Simulation summary

AlN(0001) with 3/4 ML NH2 and 1/4 ML NH3 on the top-layer Al atoms, Mo(C6H6)2 adsorbed, 1.00 nm² cell
functional: r2SCAN+rVV10
remark: the polar slab has an unscreened field
μ_cell(after adsorption) − μ_cell(before adsorption), positive for the positive end outward: 0.00 e Å
zero-point energy correction to the adsorption energy: 0.01 eV
harmonic adsorption entropy at 250 °C and 1 bar: -157 J/(mol K)